Calculated properties

According to DFT (r2SCAN), MgY$_{27}$B$_{53}$ (space group P$\bar{6}$m2) has a formation energy of -0.58 eV/atom.
According to r2SCAN+rVV10, cubic caesium hexafluoroaluminate has a formation energy of -3.46 eV/atom.